Computed values

With PBE0-D3(BJ)//ωB97X-D3(BJ), we obtain for gaseous Nb(NMe2)3 (name: tris(dimethylamido)niobium) (remark: not checked against measurements; a ground state's spin is unsure) an EA_adiab of 0.27 eV and an anion vertical electron detachment energy (VEDE) of 1.11 eV.